Simulation summary

According to r2SCAN meta-GGA, ordered Mg<sub>0.2</sub>Hg<sub>0.8</sub>S in P6<sub>3</sub>mc has an E − E(P3m1 order, 20% unlike pairs) of 0.329 meV atom⁻¹.
At the PET-MAD-S 1.6+D3(BJ) (machine-learned potential) level, In<sub>2</sub>Ga<sub>3</sub>Al<sub>3</sub>As<sub>8</sub> in P3m1 (P3m1 ordering, 40% unlike pairs) shows an E − E(P3m1 order, 20% unlike pairs) of -0.884 meV atom⁻¹.
At the HSE06 hybrid DFT level, MgCd<sub>2</sub>HgTe<sub>4</sub> in P3m1 (P3m1 ordering, 40% unlike pairs) shows an E − E(P3m1 order, 20% unlike pairs) of -0.965 meV atom⁻¹.
At the HSE06 hybrid DFT level, Hf<sub>2</sub>ZrSiC<sub>4</sub> in P3m1 (P3m1 ordering, 30% unlike pairs) shows an E − E(P3m1 order, 20% unlike pairs) of 0.432 meV atom⁻¹.
At the revTPSS level, TaMoSi<sub>2</sub>C<sub>4</sub> in P3m1 (P3m1 ordering, 10% unlike pairs) (remark: doubtful: it includes the strain energy of another functional's geometry) shows an E − E(P3m1 order, 20% unlike pairs) of 16.01 meV atom⁻¹.
At the r2SCAN meta-GGA level, WTiSi<sub>2</sub>C<sub>4</sub> in P3m1 (P3m1 ordering, 30% unlike pairs) shows an E − E(P3m1 order, 20% unlike pairs) of 40.86 meV atom⁻¹.
According to PET-OMat-S (machine-learned potential), NbMo<sub>2</sub>SiC<sub>4</sub> in P3m1 (P3m1 ordering, 10% unlike pairs) has an E − E(P3m1 order, 20% unlike pairs) of -3.904 meV atom⁻¹.
According to M06-SX, MgCdHg2Se4 in P3m1 (P3m1 order with 30% unlike pairs) (remark: doubtful: it includes the strain energy of another functional's geometry) has an E − E(P3m1 order, 20% unlike pairs) of 1.077 meV atom⁻¹.
According to TPSS, Zr<sub>3</sub>TiSb<sub>2</sub>As<sub>2</sub> in P-3m1 (P3m1 ordering, 5% unlike pairs) (remark: doubtful: it includes the strain energy of another functional's geometry) has an E − E(P3m1 order, 20% unlike pairs) of 2.565 meV atom⁻¹.
According to PET-OMAD-S (machine-learned potential), HfWSi<sub>2</sub>C<sub>4</sub> in P3m1 (P3m1 ordering, 40% unlike pairs) has an E − E(P3m1 order, 20% unlike pairs) of 91.34 meV atom⁻¹.
At the r2SCAN meta-GGA level, Hf<sub>2</sub>TiSiC<sub>4</sub> in P3m1 (P3m1 ordering, 10% unlike pairs) shows an E − E(P3m1 order, 20% unlike pairs) of -39.67 meV atom⁻¹.
At the DFT-LDA level, CdMg2ZnS4 in P3m1 (P3m1 order with 30% unlike pairs) (remark: doubtful: it includes the strain energy of another functional's geometry) shows an E − E(P3m1 order, 20% unlike pairs) of -0.076 meV atom⁻¹.